{"compound": "orthorhombic HfGeSi2O8", "space_group": "Cmm2", "system": "N replacing O (next to 1 Ge, 1 Hf and 1 Si), 1 of 16 replaced", "method": "evGW@r2SCAN", "computed width of the largest electronic gap close to EF [eV]": 3.321, "computed energy separation between the highest filled and lowest empty states [eV]": 3.321}
{"compound": "stannite CZTS", "system": "Bi replacing Cu, 1 of 10 replaced", "method": "HSE06 hybrid DFT", "computed width of the largest electronic gap close to EF [eV]": 1.002, "computed energy separation between the highest filled and lowest empty states [eV]": 0.000}
{"compound": "monoclinic ScVP2O8", "space_group": "C2/m", "system": "neutral vanadium interstitial, supercell size: 36 atoms", "method": "HSE06 hybrid DFT", "computed width of the largest electronic gap close to EF [eV]": 1.990, "computed energy separation between the highest filled and lowest empty states [eV]": 0.195, "total spin moment per cell [μ_B]": 11, "maximum local spin moment [μ_B]": 2.341}
{"compound": "monoclinic YTiSi2O7", "space_group": "C2", "method": "r2SCAN meta-GGA", "remark": "doubtful", "computed width of the largest electronic gap close to EF [eV]": 3.284}
{"compound": "trigonal Eu2H3Br", "space_group": "P-3m1", "method": "r2SCANh", "remark": "doubtful", "computed width of the largest electronic gap close to EF [eV]": 0.660, "computed energy separation between the highest filled and lowest empty states [eV]": 0.660}
{"compound": "tetragonal Cu2CdO4", "space_group": "I4_1/a", "system": "Se replacing O, 12.5% Se doping", "method": "r2SCAN meta-GGA", "computed width of the largest electronic gap close to EF [eV]": 0.371, "computed energy separation between the highest filled and lowest empty states [eV]": 0.371}
{"compound": "cubic K4Ta3NbO12", "space_group": "Im-3m", "method": "HSE06 hybrid DFT", "computed width of the largest electronic gap close to EF [eV]": 3.294, "computed energy separation between the highest filled and lowest empty states [eV]": 3.294}
{"compound": "InGaSTe", "system": "Sn replacing Ga in a sheet, 1 of 9 replaced", "method": "DFT (PBEsol)", "computed width of the largest electronic gap close to EF [eV]": 0.299, "computed energy separation between the highest filled and lowest empty states [eV]": 0.000}
{"compound": "rhombohedral AgNCO", "space_group": "R-3", "system": "Ge replacing C, 8.33% Ge doping", "method": "HSE06 hybrid DFT", "computed width of the largest electronic gap close to EF [eV]": 2.975, "computed energy separation between the highest filled and lowest empty states [eV]": 2.975}
{"compound": "Mg2Zn6S5Se3", "space_group": "P3m1", "method": "M06-SX", "computed width of the largest electronic gap close to EF [eV]": 2.805, "computed energy separation between the highest filled and lowest empty states [eV]": 2.805}
{"compound": "Sb2Se3 (antimony selenide)", "system": "S replacing Se (site 1 of 2) in a sheet, 1 of 18 replaced", "method": "r2SCAN meta-GGA", "computed width of the largest electronic gap close to EF [eV]": 1.315, "computed energy separation between the highest filled and lowest empty states [eV]": 1.315}
{"compound": "monoclinic Sb4SSe3Te2", "space_group": "Cm", "method": "HSE06+D3(BJ)", "computed width of the largest electronic gap close to EF [eV]": 0.646, "computed energy separation between the highest filled and lowest empty states [eV]": 0.646}
{"compound": "MgSiO3 post-perovskite", "space_group": "Cmcm", "system": "Se substituting for Mg, 25% Se", "measured": "undoped MgSiO3 (enstatite, Pbca): band gap 8.8 eV (300 K, normal-incidence specular reflectance)", "method": "HISS", "computed width of the largest electronic gap close to EF [eV]": 5.759, "computed energy separation between the highest filled and lowest empty states [eV]": 5.759}
{"compound": "scheelite-type barium molybdate", "space_group": "I4_1/a", "system": "Sr replacing Ba, 12.5% Sr doping", "measured": "undoped BaMoO4 (scheelite, I41/a): optical gap 4.47 eV (powder, ball-milled 30 min at 850 rpm, crystallite size 27 nm, UV-Vis absorption)", "method": "DFT-LDA", "computed width of the largest electronic gap close to EF [eV]": 3.811, "computed energy separation between the highest filled and lowest empty states [eV]": 3.811}
{"compound": "orthorhombic Sc2InGaN4", "space_group": "Pmmm", "system": "As replacing N (next to 2 Ga and 4 Sc), 1 of 16 replaced", "method": "DSH", "computed width of the largest electronic gap close to EF [eV]": 0.385, "computed energy separation between the highest filled and lowest empty states [eV]": 0.385}
{"compound": "CuHgF5", "space_group": "C2/m", "system": "Al substituting for Hg, 1 in 4", "method": "r2SCAN meta-GGA", "computed width of the largest electronic gap close to EF [eV]": 1.029, "computed energy separation between the highest filled and lowest empty states [eV]": 0.249}
{"compound": "monoclinic CdInGaO4", "space_group": "Cm", "method": "DFT (PBEsol)", "computed width of the largest electronic gap close to EF [eV]": 0.317, "computed energy separation between the highest filled and lowest empty states [eV]": 0.317}
{"compound": "B1 aluminum nitride", "measured": "AlN (adamantine, P63mc): band gap 6.2 eV (300 K)", "method": "HSE06 hybrid DFT", "computed width of the largest electronic gap close to EF [eV]": 6.089, "computed energy separation between the highest filled and lowest empty states [eV]": 6.089}
{"compound": "monoclinic Cd3HgSe2Te2", "space_group": "Cm", "method": "HSE06 hybrid DFT", "computed width of the largest electronic gap close to EF [eV]": 0.949, "computed energy separation between the highest filled and lowest empty states [eV]": 0.949}
{"compound": "MgIn2Se4", "space_group": "P-42m", "system": "neutral Mg vacancy, 28-atom cell", "method": "HSE06 hybrid DFT", "computed width of the largest electronic gap close to EF [eV]": 1.379, "computed energy separation between the highest filled and lowest empty states [eV]": 1.379, "total spin moment per cell [μ_B]": 2, "maximum local spin moment [μ_B]": 0.359}
{"compound": "monoclinic Mg5MnS6", "space_group": "C2/m", "system": "Fe replacing Mn, 1 of 4 replaced", "method": "HSE12", "computed width of the largest electronic gap close to EF [eV]": 3.463, "computed energy separation between the highest filled and lowest empty states [eV]": 3.463, "total spin moment per cell [μ_B]": 19, "maximum local spin moment [μ_B]": 4.598}
{"compound": "tetragonal CdZn3S2Se2", "space_group": "P-4m2", "system": "P replacing S, 1 of 8 replaced", "method": "r2SCAN+D3(BJ)", "computed width of the largest electronic gap close to EF [eV]": 1.671, "computed energy separation between the highest filled and lowest empty states [eV]": 0.000}
{"compound": "NaFeSe2O8", "space_group": "C2/m", "method": "DFT (PBEsol)", "computed width of the largest electronic gap close to EF [eV]": 0.452, "computed energy separation between the highest filled and lowest empty states [eV]": 0.452}
{"compound": "CuAu-ordered copper indium sulfide", "space_group": "P-4m2", "system": "Bi replacing In, 1 of 8 replaced", "measured": "undoped CuInS2 (chalcopyrite): band gap 1.5 eV (direct, rounded value)", "method": "HSE06 hybrid DFT", "computed width of the largest electronic gap close to EF [eV]": 1.558, "computed energy separation between the highest filled and lowest empty states [eV]": 1.558}